First-principles data

gas-phase reaction SeMe → Se + Me by PBE0-D3(BJ) -> Se-C distance to the leaving ligand in the reactant 1.932 Å, total Wiberg-Mayer bond order to the leaving ligand 1.06, relaxed force constant of the bond that breaks 264 N/m, Bader charge on the leaving ligand in the reactant -0.06 e, electronic dissociation energy to unrelaxed fragments 307 kJ/mol
gas-phase reaction SeH(iPr) → SeH + iPr by PBE0-D3(BJ) -> Se-C distance to the leaving ligand in the reactant 1.971 Å, total Wiberg-Mayer bond order to the leaving ligand 0.97, relaxed force constant of the bond that breaks 226 N/m, Bader charge on the leaving ligand in the reactant -0.01 e, electronic dissociation energy to unrelaxed fragments 301 kJ/mol